Computed values

In6P3As2Sb (space group P-4m2)
functional: PET-OMAD-S (machine-learned potential)
G<sub>VRH</sub>: 25.32 GPa
aggregate Young's modulus Y (VRH): 65.85 GPa
stiffness matrix element C11: 93.71 GPa
stiffness matrix element C12: 26.62 GPa
stiffness matrix element C13: 44.15 GPa
stiffness matrix element C33: 78.07 GPa